DFT results

r2SCAN+rVV10 predicts that lanthanum and phosphorus co-doped HfO2, antipolar orthorhombic phase (Pbca), at 9.38% and 9.38% of cation sites, respectively (relaxed lattice parameters and positions (zero stress), one Hf26La3P3O64 SQS, no configurational averaging) (remark: not checked against measurements) has a ΔE relative to the monoclinic phase of 65.7 meV per formula unit.
LDA predicts that barium and molybdenum co-doped ZrO2, antipolar orthorhombic phase (Pbca), at 6.25% and 6.25% of cation sites, respectively (relaxed lattice parameters and positions (zero stress), one Zr28Ba2Mo2O64 SQS, no configurational averaging) (remark: not checked against measurements; the monoclinic phase is strongly distorted) has a ΔE relative to the monoclinic phase of 0.6 meV per formula unit.